Computed values

Compound, Case, Method, Remark, C_Q(¹⁷O) [MHz]
amorphous In-Ga-Zn oxide (In:Ga:Zn = 1:2:1), "O atom (bonded to 1 In and 2 Ga; 2.74 Å from the defect) at interstitial H (charge -1; as a hydroxyl; nearest metals Ga at 2.4 Å, Zn at 2.5 Å, Zn at 2.5 Å, In at 2.6 Å and Ga at 2.8 Å)", LAK on r2SCAN geometries, "such values missed their lab check; a learned potential made the glass; metals trap two of the electrons, and in HSE06 such forms are almost never as stable as charge +1", 4.31